When tetragonal Be<sub>2</sub>SnSiP<sub>4</sub> [P-4m2, #115] is calculated with r2SCAN, the compression modulus is 90 GPa. We ran PBEsol on hexagonal LuSe [P-6m2, #187] and found that its compression modulus is 87 GPa. We ran r2SCAN on monoclinic Al<sub>4</sub>GeO<sub>8</sub> [C2/m, #12] and found that its compression modulus is 193 GPa. When tetragonal ZrHgCd<sub>2</sub> [P4/mmm, #123] is calculated with r2SCAN, the compression modulus is 91 GPa. When orthorhombic MgAl<sub>2</sub>S<sub>4</sub> [Imma, #74] is calculated with r2SCAN, the compression modulus is 91 GPa. When orthorhombic TiPdPb [Fmm2, #42] is calculated with r2SCAN, the compression modulus is 116 GPa. When tetragonal Pt<sub>2</sub>ThS<sub>4</sub> [I4<sub>1</sub>/a, #88] is calculated with r2SCAN+D4, the compression modulus is 113 GPa. When monoclinic Mg<sub>2</sub>RhSi<sub>2</sub> [C2/m, #12] is calculated with r2SCAN, the compression modulus is 102 GPa. When monoclinic CdZnGa<sub>3</sub>As<sub>3</sub>S<sub>2</sub> [Cm, #8] is calculated with r2SCAN, the compression modulus is 70 GPa. When tetragonal Sc<sub>2</sub>TiNb<sub>2</sub>In [P4/mmm, #123] is calculated with PBEsol, the compression modulus is 94 GPa. We ran r2SCAN on LaYB4C4 [P4/mbm] and found that its compression modulus is 176 GPa. We ran r2SCAN+U on cubic Sr<sub>3</sub>Cr<sub>2</sub>Si<sub>3</sub>O<sub>12</sub> [Ia-3d, #230] and found that its compression modulus is 155 GPa. When rhombohedral Ni<sub>2</sub>CrVO<sub>6</sub> [R3, #146] is calculated with r2SCAN+U, the compression modulus is 191 GPa. When tetragonal ScB<sub>2</sub>C<sub>2</sub> [P4/mbm, #127] is calculated with r2SCAN, the compression modulus is 193 GPa. We ran r2SCAN on monoclinic NdHfSi<sub>4</sub>C<sub>2</sub>N<sub>5</sub> [Cc, #9] and found that its compression modulus is 199 GPa. When alpha-quartz SiO<sub>2</sub> is calculated with r2SCAN, the compression modulus is 38 GPa. Measurements on it find a bulk modulus of 37 GPa (α-quartz).